H/Ge(110) at a coverage of one H on every top-layer Ge atom, etch step (*Ge)(*GeH)2Ge(CH3) + HF(g) → (*Ge)(*GeH)GeF(CH3) + *GeH2 (HF breaking the Ge-Ge chain bond), 1.36 nm² cell
functional: r2SCAN+rVV10
remark: its k-points omit Γ, so the gap may be too wide
pre-reaction highest occupied energy level of the slab with respect to vacuum: -4.87 eV
LUMO level of the slab before the etch step (E_vac = 0): -2.74 eV

La on Hf's site near the interface of monoclinic HfO2(001) on amorphous SiO2, 0.9 Å into the monoclinic HfO2 from interface 2, at a site bonded to 7 O
functional: HISS
remark: one site in one model; involves a charge at which the stack's own anions bond to each other; the same calculation in HSE06 missed its lab check
defect level (+1/-1) measured from the valence band edge of monoclinic HfO2: 2.03 eV

3C-silicon carbide, substitutional Mn on the Si site, net spin 2 μB at charge +1 and 3 μB at charge 0
functional: HSE
remark: the carrier changes its orbital on the way; such barriers missed their lab check, and real ones can be far lower
E_b (Marcus), electron capture, q = +1: 0.34 eV
classical thermal barrier for hole capture from the 1D configuration-coordinate model, starting charge state 0: 0.64 eV
hole capture barrier from Marcus theory (initial charge state 0): 0.40 eV

Al(N(CH3)2)2(acac)* → Al(N(CH3)2)(acac)* + N(CH3)2* on the Al/Ru-terminated RuAl(110) surface, acac: acetylacetonate
functional: optB88-vdW//rev-vdW-DF2
remark: the same calculation in rev-vdW-DF2 missed its lab check
activation energy (E_a) relative to the adsorbed reactant state: 0.90 eV
transition-state energy relative to the gas-phase reactant: -1.98 eV

diffusion of the interstitial H along the Σ5 (310)[001] symmetric tilt grain boundary in fluorite NiSi2
functional: r²SCAN
remark: not checked against measurements
defect formation energy at the boundary minus that of the same defect in bulk NiSi2: -1.25 eV

OH adsorbed on a (321) molybdenum surface already carrying 1.8 acetylacetonate groups per square nanometer, 1.67 nm² cell, acac: acetylacetonate
functional: r2SCAN+rVV10//rev-vdW-DF2
remark: the same calculation in rev-vdW-DF2 missed its lab check on clean surfaces; the layer has a lower arrangement that the search missed
formation energy relative to H2O(g) and H2(g): -1.98 eV

CH3CH(CH3)NH adsorbed on Al/Cu-terminated η2-CuAl(001) (axes b < c < a)
functional: rev-vdW-DF2
remark: this method missed its lab check
formation energy E_f with respect to gaseous CH4, NH3 and H2: 0.62 eV

corundum-type gallium oxide, substitutional Mg on the Ga site, charge +1, no free-carrier scattering, 1e20 defects/cm³
functional: r2SCAN + T-matrix and Boltzmann transport
remark: this method missed its lab check on dopants that give free carriers
mode-averaged phonon scattering rate at 1.5 THz due solely to defect-induced mass disorder: 0.096 ns⁻¹
mode-averaged phonon scattering rate at 2 THz due solely to defect-induced mass disorder: 0.31 ns⁻¹
mode-averaged phonon scattering rate at 3 THz due solely to defect-induced mass disorder: 1.7 ns⁻¹
mode-averaged phonon scattering rate at 4 THz due solely to defect-induced mass disorder: 8.4 ns⁻¹
mode-averaged phonon scattering rate at 6 THz due solely to defect-induced mass disorder: 37 ns⁻¹
mode-averaged phonon scattering rate at 8 THz due solely to defect-induced mass disorder: 48 ns⁻¹

Be and Si co-doped wurtzite GaN (12.5% and 12.5% of cation sites, respectively), stress-free, one quasi-random Ga36Be6Si6N48 cell
functional: HSE06 on r2SCAN+rVV10 geometries
remark: this method missed its lab check
computed energy band gap (counting any defect levels): 3.30 eV

atomic Cl adsorbed on Ru/Si-terminated CsCl-type RuSi(110) precovered with 6.2 CO per nm², 0.97 nm² cell
functional: RPBE//rev-vdW-DF2
remark: the same calculation in rev-vdW-DF2 missed its lab check on clean surfaces; the surface itself rearranges
adsorption energy E_ads (negative = bound): -2.47 eV
ΔE_ads relative to the clean surface (positive = weaker adsorption): 0.05 eV

H3PO4-assisted hydrolysis of the Si-H bond in SiH(GeH3)2-H, a SiGe cluster model, in water, 3 further explicit waters, etchant at 1 mol/L, direct path with no adduct
functional: ωB97M-V/SMD//B3LYP-D4
remark: this method missed its lab check
E_el(reactant complex) − E_el(separated reactants): -29.4 kJ/mol
electronic energy of the transition state with respect to the isolated reactants, Si-O bond forming while Si-H breaks with transfer of 4 H: 88.6 kJ/mol
electronic energy of the exit-channel complex relative to the separated-reactant asymptote: -55.2 kJ/mol

product adduct in the gas-phase ligand-exchange reaction of ReCl5 with SiH2I2 to give ReCl4I and SiH2ClI, triplet
functional: ωB97M-V//ωB97X-D3(BJ)
remark: not checked against measurements; strong spin-orbit coupling is left out
ΔH_298 with respect to the isolated reactants: -40.3 kJ/mol

monoclinic hafnium oxide, Ta–H complex (Ta_Hf–H_i), charge +1, spin 1/2, about C1 symmetry, nucleus: Hf with 7 O at 2.04 to 2.24 Å, 3.37 Å from the atom with the most spin
functional: HSE
remark: this charge is never the stable one
integrated spin magnetization in the atom's Voronoi volume: 0.010 electrons
s-orbital spin population in the atom's PAW sphere: 0.001 electrons
d contribution to the site's PAW-sphere spin magnetisation: 0.009 electrons

amorphous ternary oxide containing indium and gallium in a mole ratio of 1 to 5, O atom (bonded to 3 Ga; 3.14 Å from the defect) at an O vacancy holding one H (charge -1; as H on metal; the missing O was bonded to 1 In and 2 Ga; nearest metals Ga at 1.7 Å, In at 1.9 Å, Ga at 2.1 Å, Ga at 3.1 Å and Ga at 3.6 Å)
functional: HSE06 on r2SCAN geometries
remark: such values missed their lab check; a learned potential made the glass; metals trap two of the electrons, and in HSE06 such forms are almost never as stable as charge +1
¹⁷O QCC (C_Q): 5.61 MHz

WS2 6-layer stack, stacking order AbA CaC AbA CaC AbA BcB (bottom to top), sites lettered from the bottom, anions in capitals
functional: r2SCAN+rVV10
interlayer spacing between layers 1 and 2 from the bottom (nearest atomic planes): 3.133 Å
interlayer spacing between layers 2 and 3 from the bottom (nearest atomic planes): 3.121 Å
interlayer spacing between layers 3 and 4 from the bottom (nearest atomic planes): 3.119 Å
interlayer spacing between layers 4 and 5 from the bottom (nearest atomic planes): 3.121 Å
interlayer spacing between layers 5 and 6 from the bottom (nearest atomic planes): 3.132 Å

the aqueous oxidation of the Ge-Si bond of Ge(SiH3)3-SiH3 (a cluster model of SiGe) by H2O2 with HF, 3 further explicit waters, etchant at 1 mol/L, its parts already together, multistep oxidation
functional: ωB97M-V/SMD//B3LYP-D4
remark: this method missed its lab check
E_el(reactant complex) − E_el(separated reactants): -21.3 kJ/mol
ΔE_el(separated reactants → TS1, Si–O formation + 2 H transfers): 54.3 kJ/mol
intermediate (bond intact) ΔE_el vs. infinitely separated reactants: 52.5 kJ/mol
electronic energy of the second transition state relative to the separated reactants (Ge-O forms, Ge-Si breaks, O-O breaks and 2 H transfers): 69.9 kJ/mol
electronic energy of the exit-channel complex relative to the separated-reactant asymptote: -437.5 kJ/mol

aqueous H2O2 oxidation, with HCl participating, of the Ge–Si bond in a cluster mimicking SiGe (GeH3-SiH3), 3 further explicit waters, etchant at 1 mol/L, its parts already together, one-step oxidation
functional: r2SCAN-D4/SMD//B3LYP-D4
remark: this method missed its lab check
Gibbs free energy of the reactant complex relative to the separated reactants at 25 °C: 31.9 kJ/mol
ΔG_TS relative to separated reactants, Ge-O formation, Si-O formation, Ge-Si scission, O-O scission and transfer of 2 H, 25 °C: 107.9 kJ/mol
Gibbs free energy change from the separated reactants to the product complex at 25 °C: -399.7 kJ/mol

gaseous Mn(CF3)(CO)4, name: tetracarbonyl(trifluoromethyl)manganese
functional: binary-encounter-Bethe (BEB) theory on Hartree-Fock orbitals with an ωB97M-V threshold
remark: not checked against measurements
maximum total electron ionization cross section σ_max: 16.9 Å²
electron energy at which the ionization cross section peaks: 112 eV

Hf(NMe2)4 adsorbed on bare tetragonal SrTiO3(001), TiO2-ended, coverage 0.83 per nm², intact
functional: ωB97M-V//r2SCAN+rVV10
remark: not checked against measurements; partly dissociated, with a bond stretched by over 18%; the real surface's reconstruction is left out; at best metastable, as a reacted form is lower in r2SCAN+rVV10; a bond of the surface opens
adsorption energy (negative if bound): -4.88 eV

β-phase Si3N4 (0001) surface functionalized with NH2 at 6.0 groups/nm² and NH at 6.0 groups/nm², etch step (*N)SiF3 + HCl(g) + NH3(g) → *NH + NH3(g) + SiClF3(g) (HCl breaking the last Si-N back bond, with NH3 as the proton's relay; once the site has reacted with 2 HF), 1.50 nm² cell
functional: rev-vdW-DF2//r2SCAN+rVV10
remark: not checked against measurements; a proton is already shared or passed in the adsorbed state
E(slab with both reactants co-adsorbed) − E(slab) − ΣE(isolated molecules): -1.71 eV

Mo(110)/a-SiO2/Mo(110) stack with 1.8 extra O atoms per nm², O atom (bonded to 1 Si at 1.61 Å and 1 Ti at 1.89 Å with an angle of 99°; bonded to the added Ti; 3.3 Å into the amorphous SiO2 from the electrode's outer plane) at Ti on Si's site (2.5 Å into the amorphous SiO2 from the electrode's outer plane) in a stack
functional: PBEsol ΔSCF on r2SCAN geometries
remark: atoms' shifts narrowly missed their lab check; one small model of the interface; the stack has a lower, rebuilt form; includes a wider rearrangement of the stack; a final state screened by an electron from the metal, up to 1 eV under the poorly screened one
change in the same atom's O 1s binding energy on introducing the defect: -1.59 eV
initial-state component of the O 1s CLS vs. the same atom in the defect-free cell: -0.66 eV
O 1s chemical shift due to final-state effects, relative to the same atom in the defect-free system: -0.93 eV

vacuum-separated HfO2 (100) slab containing 6 cation planes and constructed from the non-centrosymmetric orthorhombic structure (space group Pca2_1), polar axis c, 1×2 cell, bare, doped with 2 Sm for Hf and 1 O vacancy per 51 Å² cell, dopants in the outermost cation layer
functional: r2SCAN on r2SCAN+rVV10 geometries
remark: the same calculation in r2SCAN+rVV10 missed its lab check; the doped film is only metastable; the doped film is only metastable with the dopants in the middle; includes a rearrangement of a face with the dopants in the middle
segregation energy relative to the film centre, negative if favourable: -0.830 eV per Sm

bare (111)-oriented gold surface, ordered monolayer of the sulfonic acid C12H26O3S (R-SO3H → RSO3* + ½ H2, R = dodecyl), 3.43 molecules per nm², 1 per cell
functional: optB88-vdW on rev-vdW-DF2 geometries
remark: not checked against measurements; without the herringbone reconstruction
grafting energy per molecule from the vapour onto the ungrafted surface (favourable when negative): -1.48 eV

amorphous In-Ga-Zn oxide (In:Ga:Zn = 3:2:1), Ga atom (bonded to 6 O; 3.65 Å from the defect) at an O vacancy holding one H (charge +1; as H on metal; the missing O was bonded to 1 In, 2 Ga and 1 Zn; nearest metals Ga at 1.9 Å, In at 2.4 Å, Zn at 2.5 Å, Ga at 2.6 Å and Ga at 3.5 Å)
functional: r²SCAN
remark: not checked against measurements; a learned potential made the glass; without the cell's charged background, about 0.2 eV higher per unit of positive charge; with the core hole its sign may differ
initial-state Ga 1s core-level binding energy shift relative to the Ga average in the defect-free film: -0.14 eV
Ga 1s binding energy shift in the initial-state approximation, relative to the same atom without the defect: -0.02 eV